Within PBEsol, WMoN<sub>2</sub> (space group No. 25) (-1% strain applied along the [100] axis) is found to have a mean Fermi velocity of 5.524 10⁵ m/s.
GaAlNSb (space group No. 156) was studied in r2SCAN (remark: doubtful), where its mean Fermi velocity equals 8.701 10⁵ m/s.
CoAuAg2 (space group Pmm2) was studied in optB88-vdW (remark: doubtful), where its mean Fermi velocity equals 2.483 10⁵ m/s.
hcp rhenium (space group No. 194) was studied in PBEsol (remark: doubtful), where its mean Fermi velocity equals 5.167 10⁵ m/s.
Within r2SCAN, LiCu<sub>2</sub> (space group No. 139) (remark: doubtful) is found to have a mean Fermi velocity of 8.482 10⁵ m/s.
CrFeCoZn (space group No. 216) was studied in PBEsol, where its mean Fermi velocity equals 1.085 10⁵ m/s, its spin polarisation near the Fermi level equals 38.41 % and its largest spin moment on one atom equals 2.530 μB.
Within PBE, Cd2Bi (space group P6/mmm) is found to have a mean Fermi velocity of 8.751 10⁵ m/s.
Ag<sub>2</sub>CuSn (space group No. 156) was studied in PBEsol, where its mean Fermi velocity equals 9.444 10⁵ m/s.
InGaNSb (space group No. 156) was studied in PBEsol (remark: doubtful), where its mean Fermi velocity equals 4.078 10⁵ m/s.
delta-niobium nitride was studied in PBE, where its mean Fermi velocity equals 8.585 10⁵ m/s.
Within PBEsol, CdMg<sub>2</sub>Sn (space group No. 216) is found to have a mean Fermi velocity of 9.226 10⁵ m/s.
Mn<sub>2</sub>PBr (space group No. 160) was studied in PBEsol, where its mean Fermi velocity equals 2.167 10⁵ m/s and its largest spin moment on one atom equals 3.410 μB.
Within PBEsol, CoRu (space group R-3m) (on the lattice of CoFe) is found to have a mean Fermi velocity of 4.695 10⁵ m/s and a largest spin moment on one atom of 0.000 μB.
Within WC, Fe<sub>2</sub>PBr (space group No. 166) is found to have a mean Fermi velocity of 1.471 10⁵ m/s and a largest spin moment on one atom of 0.997 μB.
zirconium nitride (ZrN) (space group No. 194) was studied in LAK (remark: doubtful), where its mean Fermi velocity equals 5.100 10⁵ m/s.
Within LDA, simple cubic antimony is found to have a mean Fermi velocity of 16.34 10⁵ m/s.